First-principles data

InGa2P2Sb in Cm, (010) surface, 4.1 Å film by DFT (PBEsol) => surface energy 0.53 J/m²
HfNbZr2Ti4As4 in Amm2 by OFR2 => energy of formation -0.93 eV per atom
Hf4 S1 Si4 Te3 in No. 107 by DFT-LDA (remark: doubtful: it includes the strain energy of another functional's geometry) => energy of mixing from HfSiS and HfSiTe in the P4/nmm structure 38.68 meV/atom
Ru2 Si2 U1 in No. 12, Y_U center, 1 in 6 by DFT (r2SCAN) => density of states within about 0.4 eV of the Fermi level 0.600 states/eV per atom, spin polarisation near the Fermi level 5.25 %, net spin moment of the cell 2.3 μB, largest spin moment on one atom 2.221 μB